DFT results

- CuSc2AsS2 (I-4m2): r2SCAN+D3(BJ)+SOC formation energy from the elements -1.29 eV atom⁻¹
- WPtAu (I4mm): r2SCAN (remark: doubtful) ωp ∥ c 4.982 eV
- Ti2Pt2PbSi (R3m): PET-OMat-S (machine-learned potential) lowest optical-branch frequency at the BZ center (negative for an imaginary mode) 73.41 cm-1
- BeZnCd4S6 (Cm): SG4 mean high-frequency relative permittivity 6.039, directionally averaged long-wavelength refractive index 2.458
- HfTiSi (Fmmm): PBEsol+SOC average DOS within approximately ±0.2 eV of the Fermi level 0.515 states/eV per atom
- ordered Zr0.75Ti0.25O2 (P-43m): SCAN formation energy from the elements -3.73 eV atom⁻¹
- SnWO5 (Cm): PBEsol formation energy from the elements -1.83 eV atom⁻¹
- CaGe3S4 (Pm), +1.2% (010) biaxial strain: BEEF-vdW V/N 23.3 Å3/atom
- ordered Na0.5Li0.5Se (P-6m2): SevenNet-l3i5 (machine-learned potential) C11 38.30 GPa, C12 16.67 GPa, C13 23.36 GPa, C33 72.95 GPa, C44 -1.68 GPa
- LaNi3Cu2 (P6/mmm): PBEsol+DMFT largest long-lived d-shell local moment in the paramagnetic state 0.123 μ_B, largest instantaneous d-electron local moment 1.002 μ_B, m*/m_band 1.509
- Y2SbTe (C2/m): OFR2 average DOS within approximately ±0.4 eV of the Fermi level 0.398 states/eV per atom
- HfNi6Ge (P-6m2): SCAN+rVV10 formation energy from the elements -0.31 eV atom⁻¹
- Hf2V3Pt (R-3m): PBEsol bulk elastic modulus 192 GPa
- ordered PbSbO2Br0.5Cl0.5 (Amm2), under uniaxial strain of +1.6% in the [001] direction: HSE06 theoretical minimum direct band gap 2.903 eV
- Rb2VCl3F (Immm), under uniaxial strain of +1.6% in the [001] direction: r2SCAN+D3(BJ) (remark: not the ground state) theoretical electronic band gap 1.30 eV
- ordered Ga0.875Al0.125Te (P3m1): rVV10 V/N 31.7 Å3/atom